Simulation summary

Compound & Symmetry & Case & Method & Remark & Ionization potential [eV] \\
\hline
NbSe2Br2 & P-1 & sheet, 2 layers & hybrid DFT (HSE06) & - & 5.76 \\
NbS2Cl2 & C2/m & sheet, 1 layer & PBE+D3(BJ) & - & 5.64 \\
HfSiO4 & Cmmm & (010) surface, 13.0 Å film & PW91 & - & 7.27 \\
SnSSe & C2/m, monoclinic & ultrathin sheet, 1 layer thick & hybrid DFT (HSE06) & - & 6.67 \\
AlIn3Se4 & P1, triclinic & ultrathin sheet, 1 layer thick & rVV10 & doubtful & 5.56 \\
InAlP2 & Pmc21 & (110) surface, 10.4 Å film & rVV10 & - & 5.52 \\
2H-aluminium phosphide & - & (10-10) slab, film 13.4 angstroms in thickness & PBE+D3(BJ) & - & 5.69 \\
gallium orthophosphate & I-4, tetragonal & (100) slab, film 9.9 angstroms in thickness & SCAN & - & 8.90 \\
CdI2-type magnesium diiodide & - & ultrathin sheet, 3L & DFT (LDA) & - & 6.69 \\
SiGeO4 & C2221, orthorhombic & (110) slab, film 15.0 angstroms in thickness & hybrid DFT (HSE06) & - & 9.63 \\
B4N3P & Cm, monoclinic & (010) slab, film 6.8 angstroms in thickness & DFT-PBE & - & 5.58 \\
Cd2ZnSeTe2 & Imm2, orthorhombic & (010) slab, film 8.8 angstroms in thickness & DFT (r2SCAN) & - & 5.48 \\
HInO2 & Pmn21 & (100) surface, 9.9 Å film & AM05 & - & 6.40 \\
WCrO6 & P4/n & sheet, 1 layer & rev-vdW-DF2 & - & 8.72 \\
ilmenite-type magnesium metastannate & R-3, rhombohedral & (11-20) slab, film 7.9 angstroms in thickness & r²SCAN+D3(BJ) & - & 7.05 \\
Zr3VO8 & Immm, orthorhombic & (001) slab, film 6.8 angstroms in thickness & DFT-PBE & - & 4.63 \\